Calculated properties

- Ba-Ag-Cu compound Ba4Ag3Cu (Pmm2, no. 25), neutral point defect v_Ba (next to 3 Ag and 4 Cu), 32-atom cell, from the pure elements: HSE06 hybrid DFT (remark: doubtful: it includes the strain energy of another functional's geometry) formation energy 1.43 eV
- InGa3Sb4 (indium gallium antimonide) (R3m, no. 160), neutral point defect v_Sb (site 1 of 8), 48-atom cell, from the pure elements: DFT (PBEsol) (remark: doubtful) formation energy 2.79 eV
- MgSc6SnN8 (magnesium scandium tin nitride) (P-42m, no. 111), neutral point defect v_N (next to 3 Sc and 1 Sn), 32-atom cell, from the pure elements: MACE-MPA-0 (machine-learned potential) formation energy 2.22 eV
- Ge8S3SeTe4 (P1, no. 1), neutral point defect F_i, 32-atom cell, from the pure elements: HSE06 hybrid DFT (remark: doubtful: it includes the strain energy of another functional's geometry) formation energy -2.15 eV
- V2Ni9Ge (vanadium nickel germanide) (P4/mmm, no. 123), neutral point defect Va_Ge, 48-atom cell, from the pure elements: DFT (PBEsol) formation energy 1.86 eV
- Ta4V2C3 (tantalum vanadium carbide) (P3m1, no. 156), neutral point defect Va_Ta (site 2 of 4), 36-atom cell, from the pure elements: r2SCAN meta-GGA formation energy 4.97 eV
- W-Mn-Pt compound WMn2Pt9 (P4/mmm, no. 123), neutral point defect H_i, 24-atom cell, from the pure elements: DFT (PBEsol) formation energy 0.32 eV
- Mg3HfZr12 (P4/mmm), neutral Zr vacancy (site 2 of 5), 32-atom cell, from the pure elements: HSE06 hybrid DFT (remark: doubtful: it includes the strain energy of another functional's geometry) formation energy 2.75 eV
- Ba3Sc2TaO9 (barium scandium tantalum oxide) (P-3m1, no. 164), neutral point defect v_Sc, 30-atom cell, from the pure elements: r2SCAN meta-GGA formation energy 15.63 eV
- Sr2MnSi2O7 (P-421m, no. 113), neutral point defect Sr_Mn, 48-atom cell, from the pure elements: r2SCAN+rVV10 (remark: doubtful: it includes the strain energy of another functional's geometry) formation energy -1.65 eV
- Sr2HfPtO6 (strontium hafnium platinum oxide) (C2/m, no. 12), neutral point defect O_i, 30-atom cell, from the pure elements: r2SCAN+D3(BJ)-ATM (remark: doubtful: it includes the strain energy of another functional's geometry) formation energy 1.48 eV
- La-Cu-Zn-Al compound La2Cu3ZnAl4 (P-4m2, no. 115), neutral point defect Cu_Al (site 1 of 3), 30-atom cell, from the pure elements: DFT (PBEsol) formation energy 1.14 eV
- Ca-Au-Al compound CaAuAl (Pnma, no. 62), neutral point defect Au_i, 24-atom cell, from the pure elements: SevenNet-l3i5 (machine-learned potential) formation energy 0.60 eV
- La8As5P (I-4), neutral As vacancy (site 2 of 2), 28-atom cell, from the pure elements: AM05 (remark: doubtful: it includes the strain energy of another functional's geometry) formation energy 3.88 eV
- Y4AlS3 (Cmmm), neutral Y vacancy (next to 2 Al and 4 S), 32-atom cell, from the pure elements: r2SCAN+SOC (remark: doubtful: it includes the strain energy of another functional's geometry) formation energy 2.35 eV
- In8P5As2Sb (Amm2, no. 38), neutral point defect Sb_In (site 2 of 4), 32-atom cell, from the pure elements: PET-OMat-S (machine-learned potential) formation energy 1.39 eV
- Mg-Rh-Al compound MgRh4Al3 (P4/mmm, no. 123), neutral point defect He_i, 32-atom cell, from the pure elements: HSE06 hybrid DFT (remark: doubtful: it includes the strain energy of another functional's geometry) formation energy 5.13 eV
- Nb-Fe-Rh compound Nb6FeRh (Pm-3, no. 200), neutral point defect Fe_Rh, 32-atom cell, from the pure elements: r2SCAN+rVV10 formation energy 1.63 eV
- Sc-Ir-In compound Sc4Ir2In (R-3m, no. 166), neutral point defect v_In, 49-atom cell, from the pure elements: SG4 (remark: doubtful: it includes the strain energy of another functional's geometry) formation energy 1.51 eV
- Cs4AuCuAs2 (cesium gold copper arsenide) (C2/m, no. 12), neutral point defect Cu_Au, 32-atom cell, from the pure elements: MACE-MPA-0 (machine-learned potential) formation energy 0.77 eV
- La-Ga-Al compound La2GaAl7 (P-4m2, no. 115), neutral point defect v_La, 30-atom cell, from the pure elements: MS1 (remark: doubtful: it includes the strain energy of another functional's geometry) formation energy 3.04 eV
- Nb-W-Mo compound Nb2W3Mo2 (R-3m, no. 166), neutral point defect v_Nb, 28-atom cell, from the pure elements: r2SCAN meta-GGA formation energy 4.12 eV
- BaLaAl2Ge2 (barium lanthanum aluminum germanide) (P-3m1, no. 164), neutral point defect Al_Ge, 54-atom cell, from the pure elements: PET-MAD-S 1.6 (machine-learned potential) formation energy 0.84 eV
- CuMnSnSe4 (copper manganese tin selenide) (Imma, no. 74), neutral point defect Sn_Mn, 28-atom cell, from the pure elements: MACE-MPA-0 (machine-learned potential) formation energy 0.50 eV
- Sc-Co-In compound Sc3Co2In4 (P-6, no. 174), neutral point defect v_Co (9-fold site), 27-atom cell, from the pure elements: HSE06 hybrid DFT (remark: doubtful: it includes the strain energy of another functional's geometry) formation energy 1.39 eV
- Ta-Mo compound Ta3Mo (Immm, no. 71), neutral point defect v_Ta (site 2 of 2), 36-atom cell, Ta-rich: MACE-MPA-0 (machine-learned potential) formation energy 3.17 eV
- Mg-Zn-Sn compound Mg3Zn8Sn (P3m1, no. 156), neutral point defect v_Zn (site 3 of 4), 36-atom cell, from the pure elements: vdW-DF3-opt1 (remark: doubtful: it includes the strain energy of another functional's geometry) formation energy 0.55 eV
- Pt6Ga8Si (platinum gallium silicide) (R-3, no. 148), neutral point defect v_Ga (11-fold site), 30-atom cell, from the pure elements: r2SCAN+SOC (remark: doubtful: it includes the strain energy of another functional's geometry) formation energy 0.85 eV
- Y-Cu-Ga compound YCu4Ga8 (C2/m, no. 12), neutral point defect v_Ga (site 3 of 4), 26-atom cell, from the pure elements: optPBE-vdW (remark: doubtful: it includes the strain energy of another functional's geometry) formation energy -0.47 eV
- Na3Ca2BiO6 (sodium calcium bismuth oxide) (Fddd, no. 70), neutral point defect Ca_i, 24-atom cell, from the pure elements: HSE06 hybrid DFT (remark: doubtful: it includes the strain energy of another functional's geometry) formation energy -1.74 eV
- Fr2PtTe2 (francium platinum telluride) (Immm, no. 71), neutral point defect Fr_i, 35-atom cell, from the pure elements: HSE06 hybrid DFT (remark: doubtful: it includes the strain energy of another functional's geometry) formation energy 2.20 eV
- SrAu4As2 (strontium gold arsenide) (P42/mnm, no. 136), neutral point defect Au_As, 28-atom cell, from the pure elements: DFT (PBEsol) formation energy 0.10 eV